| Formula | Space group | System | Theory | Result | measured |
|---|---|---|---|---|---|
| FeTaTe4 | P-6m2 | - | LDA | near-Fermi-level density of states (DOS, window half-width ≈ 0.2 eV) 0.807 states/eV per atom; spin polarization near E$_{F}$ -16.26 %; maximum local spin moment 1.649 μB | - |
| BeAu$_{2}$SiC$_{2}$ | P$\bar{6}$m2 | - | LDA | near-Fermi-level density of states (DOS, window half-width ≈ 0.2 eV) 0.365 states/eV per atom | - |
| TaSiC2 | P3m1 | - | r²SCAN | near-Fermi-level density of states (DOS, window half-width ≈ 0.2 eV) 0.188 states/eV per atom | - |
| RuNiAl$_{3}$ | I4mm | - | GGA-PBEsol | near-Fermi-level density of states (DOS, window half-width ≈ 0.2 eV) 0.321 states/eV per atom | - |
| WIrO$_{6}$ | P4/mmm | uniaxial strain ∥ [001]: +2.4% | r²SCAN | near-Fermi-level density of states (DOS, window half-width ≈ 0.2 eV) 0.408 states/eV per atom; strain energy E$_{s}$ 12.89 meV atom⁻¹; tension-positive uniaxial stress 12.44 GPa | - |
| Zr4HgGeC2 | P-6m2 | - | GGA-PBE | near-Fermi-level density of states (DOS, window half-width ≈ 0.2 eV) 0.471 states/eV per atom | - |
| Nb$_{2}$SiC | P4/mmm | biaxially strained by -1% in the (001) plane | GGA-PBEsol | near-Fermi-level density of states (DOS, window half-width ≈ 0.2 eV) 0.516 states/eV per atom; average Fermi velocity 5.758 10⁵ m/s; strain energy E$_{s}$ 4.753 meV atom⁻¹; mean in-plane normal stress in the tension-positive convention -5.716 GPa | - |
| V$_{2}$SSe$_{3}$ | P3m1 | - | GGA-PBE | near-Fermi-level density of states (DOS, window half-width ≈ 0.2 eV) 0.416 states/eV per atom; spin polarization near E$_{F}$ -26.83 %; maximum local spin moment 0.782 μB | - |
| HfTiN$_{2}$ | P4/mmm | - | LDA | near-Fermi-level density of states (DOS, window half-width ≈ 0.2 eV) 0.382 states/eV per atom; average Fermi velocity 7.793 10⁵ m/s | - |
| LiSnO3 | P4mm | - | GGA-PBEsol | near-Fermi-level density of states (DOS, window half-width ≈ 0.2 eV) 0.690 states/eV per atom | - |
| L12 Ni$_{3}$Mn | - | - | PBE+D2 | near-Fermi-level density of states (DOS, window half-width ≈ 0.2 eV) 0.989 states/eV per atom; average Fermi velocity 2.683 10⁵ m/s; spin polarization near E$_{F}$ 7.65 %; maximum local spin moment 3.104 μB | ordered moment = 3.2 μB (for Mn, ordered alloy) |
| WP2 | I4/mmm | - | r2SCAN+rVV10 | near-Fermi-level density of states (DOS, window half-width ≈ 0.2 eV) 0.507 states/eV per atom; average Fermi velocity 7.385 10⁵ m/s | - |